Compound, Theory, Remark, Result
"Os/α-Al2O3(0001) (single adatom, clean surface)", HSE06//r2SCAN+rVV10, the same calculation in r2SCAN+rVV10 missed its lab check on barriers, activation energy for adatom hopping along the easiest direction 0.368 eV
isolated Al adatom on Al(111) with 0.25 ML of Pd substituted into the surface layer, GGA-PBEsol, not checked against measurements; the added element's arrangement is assumed, "activation energy for adatom hopping along the easiest direction 0.779 eV; adatom–surface atom exchange barrier, Eex 0.288 eV"
individual Ta adatom on Cu(111) at +3% (tensile) in-plane biaxial strain, RPBE, not checked against measurements, activation energy for adatom hopping along the easiest direction 0.063 eV
a single Ge adatom on Rh(110), RPBE, the same calculation in r2SCAN+rVV10 missed its lab check on barriers, "activation energy for adatom hopping along the easiest direction 0.294 eV; activation energy for surface diffusion by hopping, second-lowest-barrier direction 1.016 eV; adatom–surface atom exchange barrier, Eex 0.745 eV"
single hydrogen adatom on the bare NiSi(010) surface indexed in the Pnma setting with b as the smallest lattice parameter, rev-vdW-DF2, "the same calculation in r2SCAN+rVV10 missed its lab check on barriers; probably depends on the cell's size; the thin slab distorts; the surface is metastable, as it has a lower form", "activation energy for adatom hopping along the easiest direction 0.650 eV; activation energy for surface diffusion by hopping, second-lowest-barrier direction 0.673 eV"
one adsorbed Hf atom on an Ta(100) substrate, GGA-PBEsol, the same calculation in r2SCAN+rVV10 missed its lab check on barriers, activation energy for adatom hopping along the easiest direction 0.531 eV
isolated Mo adatom on Mo(110) with 0.25 ML of Bi substituted into the surface layer, RPBE, "not checked against measurements; the adatom is metastable, as it's lower once it enters or rearranges the surface; it may sink or react before it hops; the adatom is partly embedded, or the surface buckles under it; the added element's arrangement is assumed", activation energy for adatom hopping along the easiest direction 1.308 eV
single Ir atom adsorbed on Au(111) at a biaxial strain of −1.5%, GGA-PBEsol, not checked against measurements; functionals disagree on its spin, "activation energy for adatom hopping along the easiest direction 0.138 eV; adatom–surface atom exchange barrier, Eex 0.808 eV"
single Ti atom adsorbed on Pt(111) at a biaxial strain of −1.5%, RPBE, not checked against measurements, activation energy for adatom hopping along the easiest direction 0.210 eV
one adsorbed Nb atom on an Ir(111) substrate, r2SCAN+rVV10, this method missed its lab check on barriers, activation energy for adatom hopping along the easiest direction 0.506 eV
one adsorbed Au atom on an Ru(10-10) substrate, r2SCAN+rVV10, this method missed its lab check on barriers; the slab's magnetism may be an artefact, "activation energy for adatom hopping along the easiest direction 0.219 eV; activation energy for surface diffusion by hopping, second-lowest-barrier direction 0.662 eV"
one adsorbed Ti atom on the bare (110) surface of InP, HSE06//r2SCAN+rVV10, "the same calculation in r2SCAN+rVV10 missed its lab check on barriers; the adatom is metastable, as it's lower once it enters or rearranges the surface; it lies within the top layers, so is no ordinary adatom; assumes that the spin changes freely along the path", "activation energy for adatom hopping along the easiest direction 0.528 eV; activation energy for surface diffusion by hopping, second-lowest-barrier direction 1.354 eV"